{"formula": "oxygen vacancy in amorphous In–Zn–O (In:Zn = 2:1)", "xc": "DD-PBE0", "remark": "a learned potential made the glass; not checked against measurements; only 7 of 32 sites gave a value; in r2SCAN it would probably ionise first at most sites; a larger cell would probably lower r2SCAN's barrier at most sites", "standard deviation among sites of the lowest single-hop migration barrier of the vacancy, charge state 0 [eV]": 0.57}
{"formula": "an O vacancy holding one H in amorphous In-Zn oxide (In:Zn = 1:1)", "xc": "r2SCAN", "remark": "a learned potential made the glass; not checked against measurements; in r2SCAN it would probably ionise first at some sites", "standard deviation over sites of the lowest single-hop barrier, charge +1, from H on metal to a hydroxyl [eV]": 0.30}
{"formula": "an O vacancy in amorphous InGaZnO4 of low density (5.24 g/cm³)", "xc": "HISS", "remark": "a learned potential made the glass; not checked against measurements; in r2SCAN it would probably ionise first at most sites; a larger cell would probably lower r2SCAN's barrier at most sites", "standard deviation among sites of the lowest single-hop migration barrier of the vacancy, charge state 0 [eV]": 0.73}
{"formula": "an O vacancy in amorphous Ga-Zn oxide (Ga:Zn = 2:1)", "xc": "DD-PBE0", "remark": "a learned potential made the glass; not checked against measurements; in r2SCAN it would probably ionise first at most sites; a larger cell would probably lower r2SCAN's barrier at some sites", "standard deviation among sites of the lowest single-hop migration barrier of the vacancy, charge state 0 [eV]": 0.65}
{"formula": "oxygen vacancy in amorphous Ga–Zn–O (Ga:Zn = 1:1)", "xc": "HISS", "remark": "a learned potential made the glass; not checked against measurements", "standard deviation among sites of the lowest single-hop migration barrier of the vacancy, charge state +2 [eV]": 0.43}
{"formula": "interstitial H in amorphous In-Ga oxide (In:Ga = 2:1)", "xc": "DD-PBE0", "remark": "a learned potential made the glass; not checked against measurements; in r2SCAN it would probably ionise first at some sites", "site-to-site standard deviation of the lowest H hopping barrier, metal-to-metal hops, q = -1 [eV]": 0.31}
{"formula": "an O vacancy holding one H in amorphous In-Zn oxide (In:Zn = 1:5)", "xc": "HSE06", "remark": "a learned potential made the glass; not checked against measurements", "site-to-site standard deviation of the lowest H hopping barrier, metal-to-metal hops, q = +1 [eV]": 0.62}
{"formula": "oxygen vacancy in amorphous Ga–Zn–O (Ga:Zn = 5:1)", "xc": "DD-PBE0", "remark": "a learned potential made the glass; not checked against measurements; in r2SCAN it would probably ionise first at most sites; a larger cell would probably lower r2SCAN's barrier at most sites", "standard deviation among sites of the lowest single-hop migration barrier of the vacancy, charge state 0 [eV]": 0.55}
{"formula": "O-site vacancy in amorphous quaternary In–Ga–Zn–O, In:Ga:Zn = 5:1:6", "xc": "DD-PBE0", "remark": "a learned potential made the glass; not checked against measurements; only 10 of 28 sites gave a value; in r2SCAN it would probably ionise first at most sites; a larger cell would probably lower r2SCAN's barrier at most sites", "standard deviation among sites of the lowest single-hop migration barrier of the vacancy, charge state 0 [eV]": 0.79}
{"formula": "H at an interstitial site in amorphous In-Ga oxide (In:Ga = 1:2 at. ratio)", "xc": "DD-PBE0", "remark": "a learned potential made the glass; not checked against measurements; in r2SCAN it would probably ionise first at some sites", "site-to-site standard deviation of the lowest H hopping barrier, metal-to-metal hops, q = -1 [eV]": 0.37}
{"formula": "doubly H-occupied O vacancy in amorphous indium gallium zinc oxide (In:Ga:Zn = 1:2:1)", "xc": "HISS", "remark": "a learned potential made the glass; not checked against measurements", "standard deviation over sites of the lowest single-jump migration barrier (two metal–H to one metal–H plus OH, charge 0) [eV]": 0.28, "site-to-site standard deviation of the lowest H hopping barrier, metal-to-metal hops, q = 0 [eV]": 0.44}
{"formula": "two H trapped at one O vacancy in amorphous In–Zn–O with an In:Zn cation ratio of 1:3", "xc": "HISS", "remark": "a learned potential made the glass; not checked against measurements; in r2SCAN it would probably ionise first at some sites; a larger cell would probably lower r2SCAN's barrier at some sites", "standard deviation over sites of the lowest single-jump migration barrier (two metal–H to one metal–H plus OH, charge 0) [eV]": 0.33}
{"formula": "two H trapped at one O vacancy in amorphous Ga–Zn–O with an Ga:Zn cation ratio of 1:5", "xc": "HISS", "remark": "a learned potential made the glass; not checked against measurements", "site-to-site standard deviation of the lowest H hopping barrier, metal-to-metal hops, q = 0 [eV]": 0.38, "standard deviation over sites of the lowest single-jump migration barrier (two metal–H to one metal–H plus OH, charge 0) [eV]": 0.46, "site-to-site standard deviation of the minimum single-hop activation energy for 2 M–H → H2 (q = 0) [eV]": 0.52}
{"formula": "doubly H-occupied O vacancy in amorphous indium gallium zinc oxide (In:Ga:Zn = 2:1:3)", "xc": "HISS", "remark": "a learned potential made the glass; not checked against measurements; a larger cell would probably lower r2SCAN's barrier at some sites", "standard deviation over sites of the lowest single-jump migration barrier (two metal–H to one metal–H plus OH, charge 0) [eV]": 0.39}
{"formula": "doubly H-occupied O vacancy in amorphous indium gallium zinc oxide (In:Ga:Zn = 4:2:3)", "xc": "HSE06", "remark": "a learned potential made the glass; not checked against measurements; in r2SCAN it would probably ionise first at some sites", "site-to-site standard deviation of the lowest H hopping barrier, metal-to-metal hops, q = 0 [eV]": 0.41}
{"formula": "H_O (one H on an O site) in amorphous In-Ga-Zn oxide with In:Ga:Zn = 1:3:6", "xc": "HSE06 (relaxed in HSE06)", "remark": "a learned potential made the glass; not checked against measurements", "standard deviation over sites of the lowest single-hop barrier, charge +1, from H on metal to a hydroxyl [eV]": 0.32, "site-to-site standard deviation of the lowest H hopping barrier, metal-to-metal hops, q = +1 [eV]": 0.57}
{"formula": "interstitial H in amorphous In-Ga-Zn oxide (In:Ga:Zn = 3:2:1)", "xc": "DD-PBE0", "remark": "a learned potential made the glass; not checked against measurements", "std. dev. over sites of the lowest single-hop barrier for the proton to move to another O, charge +1 [eV]": 0.29}
{"formula": "interstitial H in amorphous In-Ga-Zn oxide (In:Ga:Zn = 2:1:2)", "xc": "HSE06 (relaxed in HSE06)", "remark": "a learned potential made the glass; not checked against measurements", "std. dev. over sites of the lowest single-hop barrier for the proton to move to another O, charge +1 [eV]": 0.27}
{"formula": "interstitial H in a non-crystalline In-Ga-Zn mixed oxide (In:Ga:Zn = 2:3:1 by moles of metal)", "xc": "DD-PBE0", "remark": "a learned potential made the glass; not checked against measurements; only 13 of 32 sites gave a value; in r2SCAN it would probably ionise first at some sites; a larger cell would probably lower r2SCAN's barrier at some sites", "standard deviation over sites of the lowest single-hop barrier, charge -1, from H on metal to a hydroxyl [eV]": 0.38}
{"formula": "doubly H-occupied O vacancy in amorphous indium gallium zinc oxide (In:Ga:Zn = 2:1:1)", "xc": "r2SCAN", "remark": "a learned potential made the glass; not checked against measurements", "site-to-site standard deviation of the lowest H hopping barrier, metal-to-metal hops, q = 0 [eV]": 0.23, "standard deviation over sites of the lowest single-jump migration barrier (two metal–H to one metal–H plus OH, charge 0) [eV]": 0.43}
{"formula": "doubly H-occupied O vacancy in amorphous indium gallium zinc oxide (In:Ga:Zn = 1:4:1)", "xc": "r2SCAN", "remark": "a learned potential made the glass; not checked against measurements", "site-to-site standard deviation of the lowest H hopping barrier, metal-to-metal hops, q = 0 [eV]": 0.37, "standard deviation over sites of the lowest single-jump migration barrier (two metal–H to one metal–H plus OH, charge 0) [eV]": 0.42, "site-to-site standard deviation of the minimum single-hop activation energy for 2 M–H → H2 (q = 0) [eV]": 0.15}